r2SCAN+rVV10 run on AsCuFeI (P4/nmm, no. 129) finished: ΔEf = -0.02 eV atom⁻¹
r2SCAN run on scandium oxide Sc3O5 (P1, no. 1) finished: ΔEf = -3.52 eV atom⁻¹
r2SCAN+U run on BaTi2O4 (P-1) finished: ΔEf = -3.16 eV atom⁻¹
r2SCAN+U+rVV10 run on BiO5SiTi (C2/c, no. 15) finished: ΔEf = -2.61 eV atom⁻¹
r2SCAN+rVV10 run on aluminum selenide (Cmce, no. 64), no spin finished: ΔEf = -0.95 eV atom⁻¹ [experimental value: Al2Se3 (phase not stated): formation enthalpy = -129 kcal/mol (298 K)]
r2SCAN run on GaMn2Ni martensite (I-4m2, no. 119) finished: ΔEf = -0.26 eV atom⁻¹
r2SCAN run on K-Mg-Sn compound K2MgSn (P63/mmc, no. 194) finished: ΔEf = -0.23 eV atom⁻¹
r2SCAN run on titanium germanide Ti7Ge (C2/m, no. 12), no spin finished: ΔEf = -0.16 eV atom⁻¹
r2SCAN+rVV10 run on C2CuLaO6 (Pbcn, no. 60), no spin finished: ΔEf = -1.97 eV atom⁻¹
r2SCAN+rVV10 run on SnMo2O5 (Cc) finished: ΔEf = -1.82 eV atom⁻¹
r2SCAN run on gallium oxide Ga4O5 (P21, no. 4) finished: ΔEf = -1.91 eV atom⁻¹
r2SCAN run on aluminum iridium oxide AlIrO3 (Pc, no. 7) finished: ΔEf = -1.96 eV atom⁻¹
r2SCAN run on barium titanium arsenide BaTiAs2 (Cccm, no. 66) finished: ΔEf = -1.04 eV atom⁻¹
r2SCAN run on Zr5Al3C2 (Cmcm) finished: ΔEf = -0.70 eV atom⁻¹
r2SCAN+rVV10 run on lithium mercury indium antimonide LiHgInSb2 (R3m, no. 160) finished: ΔEf = -0.25 eV atom⁻¹
r2SCAN+U run on FrFe2Cl7 (P21/m) finished: ΔEf = -1.31 eV atom⁻¹
HSE06 run on lithium aluminum telluride (Pna21, no. 33) finished: ΔEf = -0.86 eV atom⁻¹
r2SCAN run on Tl2InTaS5 (P-1) finished: ΔEf = -0.79 eV atom⁻¹
r2SCAN run on potassium iron telluride K4FeTe3 (P213, no. 198) finished: ΔEf = -0.96 eV atom⁻¹
r2SCAN run on AsCa2CuGe2 (P3m1, no. 156) finished: ΔEf = -0.71 eV atom⁻¹
r2SCAN run on scandium monoboride (P3m1, no. 156) finished: ΔEf = -0.43 eV atom⁻¹
HSE06 run on ordered Ba0.875Sr0.125TiO3 (I4mm, no. 107) finished: ΔEf = -3.23 eV atom⁻¹
r2SCAN run on aluminum metaborate (C2/c, no. 15) finished: ΔEf = -2.65 eV atom⁻¹
r2SCAN run on hafnium aluminum boride HfAlB4 (Pbam, no. 55) finished: ΔEf = -0.42 eV atom⁻¹